{"formula": "monoclinic W2Ta2C3", "sg": "C2/m", "xc": "HSE03", "calculated band gap [eV]": 0.00}
{"formula": "BaPbSn2O6", "sg": "Amm2", "xc": "PBEsol", "calculated band gap [eV]": 1.24}
{"formula": "Zr3TiO8", "sg": "P-43m", "case": "+2.4% biaxial strain in the (001) plane, other dimensions held", "xc": "DD-r2SCANH", "calculated band gap [eV]": 5.42}
{"formula": "trigonal NbPt2SSe5", "sg": "P3m1", "case": "at 1 GPa", "xc": "HSE06+D3(BJ)", "calculated band gap [eV]": 0.00}
{"formula": "trigonal Cd2Sn4Se5Te", "sg": "P3m1", "case": "cell parameters taken from Pb2Sn4Se5Te", "xc": "HSE06", "calculated band gap [eV]": 0.68}
{"formula": "triclinic HfZr2S2Te3Se", "sg": "P1", "xc": "HISS", "remark": "doubtful", "calculated band gap [eV]": 0.47}
{"formula": "hexagonal Fe6BSi2", "sg": "P-62m", "case": "+1.5% (0001) biaxial strain", "xc": "PBEsol+DMFT", "calculated band gap [eV]": 0.00}
{"formula": "orthorhombic HgAs2", "sg": "Pna21", "case": "cell parameters taken from ZnAs2", "xc": "HSE06", "calculated band gap [eV]": 1.34}
{"formula": "monoclinic Ta2MoGe2Si4", "sg": "C2", "case": "at 6 GPa", "xc": "mBEEF", "calculated band gap [eV]": 0.00}
{"formula": "cinnabar-type cadmium telluride", "case": "+4.5% shear deformation between [11-20] and [1-100]", "experiment": "unstrained CdTe (F-43m): band gap 1.5 eV (bulk)", "xc": "LDA", "calculated band gap [eV]": 0.52}
{"formula": "Sr2GeS3", "sg": "C2/c", "xc": "BLYP", "calculated band gap [eV]": 2.51}
{"formula": "Sr6TeS4Se", "sg": "C2/m", "case": "at 0.5 GPa", "xc": "Hartree-Fock", "calculated band gap [eV]": 8.71}